First-principles data

We ran hybrid DFT (HSE06) on KSrCaBiO5 in Imm2 (remark: doubtful: the cell and its end members may not have kept one structure) and found that its alloy formation enthalpy from the Immm parent compounds KSr2BiO5 and KCa2BiO5 is 8.521 meV/atom.
When the (11-20) surface plane of YScCS in P63mc (film 8.9 angstroms in thickness) is calculated with hybrid DFT (HSE06), the avg. NN distance rNN is 2.319 angstrom, the vertical distance between the film's topmost and bottommost nuclei is 7.968 angstrom and the shortest interatomic distance d_min is 2.140 angstrom.
When Be substituting for Al in A15 Nb3Al in Pm-3n (1 in 8) is calculated with HISS, the N(E) within ~0.4 eV of EF is 0.833 states/eV per atom.
When a neutral Os-on-Y antisite in YOs3B2 in P6/mmm (36-atom cell, from the pure elements) is calculated with DFT (PBEsol), the E_f is 3.31 eV.
We ran hybrid DFT (HSE06) on sulfur incorporated on the arsenic sublattice (site 4 of 4) in Ga5Al2As4Sb3 in Cm (1-in-12 replacement) and found that its calculated highest occupied to lowest unoccupied eigenvalue gap is 0.000 eV.
When In5Ga3As8 in P3m1 is calculated with DFT (r2SCAN), the calculated highest occupied to lowest unoccupied eigenvalue gap is 0.101 eV.
When the (11-20) surface of Mg4PtSi2 in R-3m (11.0 Å film) is calculated with HISS, the calculated bandgap is 0.00 eV.
When Na2ZnSnS4 in I-42m is calculated with DFT (PBEsol), the low-frequency dielectric constant is 7.5.